Simulation summary

1. step CH3OH* → CH3* + OH* on the (0001) surface of ruthenium precovered with 1.9 (Cp) per nm², periodic surface cell of 1.59 square nanometres: harmonic transition-state theory on r²SCAN+rVV10//rev-vdW-DF2 (remark: the same calculation in rev-vdW-DF2 missed its lab check on clean surfaces' barriers) decadic logarithm of the forward rate coefficient in s⁻¹ at 200 °C -4.5, decadic logarithm of the forward rate coefficient in s⁻¹ at 300 °C -1.3, decadic logarithm of the forward rate coefficient in s⁻¹ at 400 °C 0.9, common logarithm of the rate constant of the back reaction in s⁻¹ per site, at 300 °C and unit coverages -11.0, log10 of the reactive sticking probability at 300 °C, assuming no blocking by the layer -11.3
2. reaction Rh(C2H4)2(Cp)* + H* → Rh(C2H4)2* + CpH* on Rh(111) precovered with 12.7 H per nm², periodic surface cell of 1.57 square nanometres: harmonic transition-state theory on rev-vdW-DF2 (remark: this method missed its lab check on clean surfaces' barriers; the barrier may be too high, as the path starts above the reactants' lowest state; only an estimate, as no saddle converged; may be too fast, as any rise to the separated fragments isn't counted) log10 k_fwd (s⁻¹ per site, unit coverages) at 200 °C -9.0, log10 k_fwd (s⁻¹ per site, unit coverages) at 300 °C -5.1, log10 k_fwd (s⁻¹ per site, unit coverages) at 400 °C -2.4
3. acetylacetonate loss Ir(acac)(CO)2* → Ir(CO)2* + acac* over Ir(111) carrying a preadsorbed Zn layer of 15.5 per nm², 1.61 nm² cell, acac: acetylacetonate: harmonic transition-state theory on r²SCAN+rVV10//rev-vdW-DF2 (remark: the same calculation in rev-vdW-DF2 missed its lab check on clean surfaces' barriers; DFT didn't follow the whole path; may be too fast, as any rise to the separated fragments isn't counted) decadic logarithm of the forward rate coefficient in s⁻¹ at 200 °C 8.0, decadic logarithm of the forward rate coefficient in s⁻¹ at 300 °C 8.8, decadic logarithm of the forward rate coefficient in s⁻¹ at 400 °C 9.4, log10 of the reactive sticking probability at 300 °C -0.1